Simulation summary

1. formation of PtF₅ and HF from PtF₆ and a free H atom via gas-phase abstraction: PW6B95-D3(BJ) on a saddle from the learned potential OrbMol-v2 (remark: not checked against measurements; DFT didn't confirm this saddle; strong spin-orbit coupling is left out) E_elec(TS) − E_elec(separated reactants) on the doublet surface -10.1 kJ/mol
2. vapor-phase SiF₂ insertion into a bond of Al(CH₃)₂Cl producing Al(SiClF₂)(CH₃)₂: PBE0-D3(BJ) on a saddle from the learned potential OrbMol-v2 (remark: not checked against measurements; DFT didn't confirm this saddle) ΔEel(separated reactants → TS) for step 2 of 2 on the singlet potential energy surface -79.2 kJ/mol